Computed values

Task: estimate the DFT-PBEsol result for Ag₄C₄N₄TeS₃ (Pm).
Answer: me* 0.61 m₀

Q: What does TASK give for HfFe₂Ge (Fm3̄m) (remark: doubtful)?
A: The me* is 1.19 m₀.

Q: What does DFT-PBEsol give for ordered Sn₀.₇₅Si₀.₂₅O₂ (C222)?
A: The me* is 0.26 m₀.

Q: What does rVV10 give for a 2D slab of SbBO₃ (P1̄) (2-layer slab)?
A: The me* is 1.28 m₀.

Q: What does SCAN+rVV10 give for Rb4Mg4Bi3As (I4mm)?
A: The me* is 0.09 m₀.

Task: estimate the DFT-PBEsol result for Na₃Sr₃Sb₂Bi (P6̄2m).
Answer: me* 0.09 m₀

Task: estimate the r2SCAN+D3(BJ) result for a 2D slab of In₃GaTeSe₃ (Pm) (1 monolayer).
Answer: me* 0.19 m₀

Task: estimate the DFT (r2SCAN) result for Lu₃ScC₃ (Cc).
Answer: me* 0.21 m₀

Q: What does DFT (r2SCAN) give for KLaZrSnO₆ (I4̄)?
A: The me* is 0.86 m₀.

Task: estimate the SCAN+rVV10 result for Mg₆S₅Se (C2/m) (remark: doubtful).
Answer: me* 0.34 m₀

Task: estimate the DFT (r2SCAN) result for Ag2In2GeO6 (C2/m).
Answer: me* 0.39 m₀

Task: estimate the DFT (r2SCAN) result for Ga₄BP₅ (R3m).
Answer: me* 0.23 m₀

Task: estimate the vdW-DF result for BaLaNO (R3m).
Answer: me* 0.68 m₀

Q: What does hybrid DFT (HSE06) give for K₂LiRhF₆ (Fm3̄m)?
A: The me* is 2.55 m₀.

Task: estimate the DFT-PBEsol result for Rb₃Ag₃As₂ (R3̄m).
Answer: me* 0.30 m₀

Q: What does MS0 give for KNaTlPO₄ (I4̄)?
A: The me* is 0.82 m₀.

Task: estimate the hybrid DFT (HSE06) result for Ga₂Al₂PSbAs₂ (Pm).
Answer: me* 0.16 m₀

Task: estimate the hybrid DFT (HSE06) result for CsIBr2 (R-3m).
Answer: me* 0.78 m₀

Task: estimate the N12 result for NaH₂I (P2₁/m).
Answer: me* 0.51 m₀

Q: What does DFT-PBEsol give for BeZnTeSe (Pmc21)?
A: The me* is 0.30 m₀.

Task: estimate the DFT (r2SCAN) result for Be3HgMgZnTe6 (Cm) (remark: doubtful).
Answer: me* 0.44 m₀

Q: What does r2SCAN+D3(BJ) give for In₄Ga₂Te₃Se₃ (Cm)?
A: The me* is 0.12 m₀.

Task: estimate the DFT (r2SCAN) result for RbKSe5 (Cm).
Answer: me* 0.57 m₀

Q: What does DFT (LDA) give for a 2D slab of Bi₂STeI₂ (Pm) (2-layer slab)?
A: The me* is 0.22 m₀.